Computed values

ZnSnO3 (amorphous), reaction Sn-O + H2O → Sn-OH + H-O of one molecule with one Sn-O bond, at one 2.03 Å bond picked as typical, with the attacked Sn bonded to 6 O, and the leaving O to 1 Zn and 2 Sn at angles of 106° and 128° to the bond, before the molecule comes | r²SCAN+rVV10 (remark: a learned potential made the glass) | Bader atomic charge Q of the attacked tin centre: 2.54 e | Bader charge on the leaving O atom: -1.28 e